First-principles data

Q: What does r2SCAN+D4 give for Pt5SbTe2 [I4/mmm]?
A: The energy of formation is -0.22 eV per atom.

Q: What does DFT-HSE06 give for GeSb2Te [P63mc] (remark: without spin-orbit coupling)?
A: The computed band gap is 0.08 eV.

Q: What does r2SCAN+rVV10 give for Rh2AlGe2 [P3m1]?
A: The density is 8.18 g/cm³, the cohesive energy is 5.27 eV/atom and the states at Fermi level is 0.239 per eV per atom.

Task: estimate the DFT-r2SCAN result for LaSb3Te7Se2 [R3m].
Answer: energy of formation -0.48 eV per atom

Q: What does r2SCAN, from the Fermi surface give for LiThSb2 [P4/nmm]?
A: The mean plasma frequency is 3.36 eV.

Task: estimate the DFT-r2SCAN result for CaIrSi [P4/nmm].
Answer: net moment 0.00 μB per atom

Task: estimate the DFT-r2SCAN result for SrBi4Nb2O11Te [Pmc2_1].
Answer: computed band gap 0.58 eV

Task: estimate the DFT-r2SCAN result for BeSi2S(11-23) [R3m] (remark: may be polar).
Answer: surface energy 1.11 J/m²